Within BEEF-vdW, Co₇Pd intermetallic [P6̄m2] is found to have a net magnetization of 1.48 μB/atom.
Within PBEsol, Pb5SO8 [P21/c] is found to have a distance from sulfur to the closest atom in its first coordination shell of 1.491 Å and a longest center-to-vertex distance in the S coordination polyhedron of 1.499 Å.
Fe₅Al₃ intermetallic [Im3̄m] (+2% biaxial strain in (001), no Poisson relaxation) was studied in PBEsol, where its mean nearest-neighbour (NN) spacing equals 2.471 Å, its distance from aluminum to the closest atom in its first coordination shell equals 2.471 Å and its longest center-to-vertex distance in the Al coordination polyhedron equals 2.471 Å.
MgLaNi₂Ga₂ intermetallic [P3̄m1] was studied in LDA, where its near-Fermi-level density of states (DOS, window half-width ≈ 0.2 eV) equals 0.605 states/eV per atom.
Within r2SCAN+rVV10, ZrTi3Co2Ni2Ge4 [Pm] (at 4.5 GPa) is found to have an average volume per atom of 13.6 Å³/atom.
the magnesium cadmium oxide MgCdO₂ [P4/nmm] was studied in LDA, where its ΔHf equals -2.11 eV/atom.
Within PET-MAD-S 1.6 (machine-learned potential), Ga₃AlPAs₃ [Pmm2] is found to have a ΔHf of -0.51 eV/atom.
Hf₆Co₄Cu₅Au intermetallic [Amm2] (-2.4% axial strain in the [001] direction) was studied in r2SCAN, where its longest center-to-vertex distance in the Hf coordination polyhedron equals 2.603 Å and its strain averaged over the two transverse directions equals 0.827 %.
Within PBE0, the zinc zirconium fluoride ZnZrF₆ [R3̄] is found to have a calculated band gap Eg of 9.54 eV.
Within PBEsol, RhCo₂Ni intermetallic [Pmm2] is found to have a ΔHf of 0.04 eV/atom.
Ti₄FeAu₃ intermetallic [P4/mmm] was studied in PBEsol+DMFT, where its largest long-lived d-shell local moment in the paramagnetic state equals 0.479 μB, its largest unscreened (instantaneous) d-shell local moment equals 1.736 μB and its quasi-particle mass in units of the bare band mass equals 1.384.
C₁₀H₁₀Au₂Cl₂N₂Se₂ [P1̄] was studied in r2SCAN+rVV10 (remark: doubtful), where its CBM effective mass equals 4.30 m₀.
Fe₄Pt₃Ni intermetallic [Pmmm] (at the lattice parameters of Fe₄Co₃Ni) was studied in PBEsol+DMFT, where its largest long-lived d-shell local moment in the paramagnetic state equals 2.176 μB and its largest unscreened (instantaneous) d-shell local moment equals 2.501 μB.
InMoIr₂ intermetallic [P4/mmm] (at the lattice parameters of MgMoIr₂) was studied in optB88-vdW, where its near-Fermi-level density of states (DOS, window half-width ≈ 0.2 eV) equals 0.453 states/eV per atom and its average Fermi velocity equals 6.318 10⁵ m/s.
Mo₂O₂ICl₇ [P1] was studied in r2SCAN+rVV10, where its average volume per atom equals 24.1 Å³/atom.
the cerium cobalt nickel arsenide CeCoNiAs₂ [P4/nmm] (-3.6% axial strain in the [110] direction) was studied in SevenNet-0 (machine-learned potential), where its average volume per atom equals 16.3 Å³/atom.